When F4Li2Ni (space group Imma, No. 74) is calculated with r2SCAN, the net magnetic moment is 0.29 μB/atom.
We ran r2SCAN on spinel Fe2O4Zn (space group Fd-3m, No. 227) (ferromagnetic) (remark: doubtful) and found that its net magnetic moment is 1.43 μB/atom.
When PdFePtNi (space group Pmmm) is calculated with LDA (VWN), the net magnetic moment is 1.13 μB/atom.
We ran AM05 on a sheet of Mn2GeO2 and found that its net magnetic moment is 1.10 μB/atom.
We ran PBE on a sheet of VS2 (on the lattice of TaS2) and found that its net magnetic moment is 0.33 μB/atom.
We ran LAK on Cl6CrK3Na (space group R-3m, No. 166) (P = 8 GPa) and found that its net magnetic moment is 0.36 μB/atom.
When PtSiV (space group F-43m, No. 216) (P = 16 GPa) is calculated with LDA, the net magnetic moment is 0.30 μB/atom.
We ran PBE+U on EuSb2Nb2O9 (space group Cmc21) and found that its net magnetic moment is 0.50 μB/atom.
We ran r2SCAN on FeRu (space group Pm-3m, No. 221) (remark: not the ground state) and found that its net magnetic moment is 1.98 μB/atom.
When SrFe2HfO6 (space group R32) is calculated with PBEsol, the net magnetic moment is 0.60 μB/atom.
When VSnS4 (space group P3m1) (+1% biaxial strain in the (0001) plane) is calculated with HSE06, the net magnetic moment is 0.17 μB/atom.
When Heusler Co2GaMn (+4.5% axial strain in the [110] direction) is calculated with r2SCAN, the net magnetic moment is 1.11 μB/atom. As measured, unstrained Co2GaMn (cubic Heusler, Fm-3m) has a saturation moment per atom of 1.01 μB.
We ran PBE+D3(BJ) on MoS4V (space group P-6m2, No. 187) (-0.5% biaxial strain parallel to (0001)) and found that its net magnetic moment is 0.12 μB/atom.
When Fe2MnNi (space group P2/m) is calculated with PBEsol (remark: doubtful), the net magnetic moment is 0.60 μB/atom.
When Br2Ni (space group P-3m1, No. 164) is calculated with HSE03, the net magnetic moment is 0.67 μB/atom.
We ran optB88-vdW on CuCdZn2O4 (space group Pm) and found that its net magnetic moment is 0.13 μB/atom.
We ran PBE on C5Cu3Ni6Pt3 (space group P-62m, No. 189) and found that its net magnetic moment is 0.00 μB/atom.
When CoFeO2 (space group P3m1, No. 156) is calculated with PBEsol, the net magnetic moment is 1.74 μB/atom.
When Ag2CoCu (space group Pmm2, No. 25) (P = 12 GPa) is calculated with PBE, the net magnetic moment is 0.38 μB/atom.
When Cu2O8V3Zn (space group C2/m, No. 12) is calculated with r2SCAN, the net magnetic moment is 0.08 μB/atom.
When La2FeScO6 (space group R-3) (+1.5% uniaxial strain along [0001]) is calculated with PBE (remark: doubtful: the run may have ended in a false, metastable or unconverged electronic or spin state), the net magnetic moment is 0.10 μB/atom.
When H4Pb2CuO4Cl2 (space group P4mm) is calculated with PBEsol, the net magnetic moment is 0.08 μB/atom.
When LaSc2RuO6 (space group R3) (+2.25% shear strain between [0001] and [1-100]) is calculated with PBEsol, the net magnetic moment is 0.10 μB/atom.
We ran WC on Fe7Mn (space group Cmmm, No. 65) (+1% biaxial strain parallel to (010)) and found that its net magnetic moment is 2.00 μB/atom.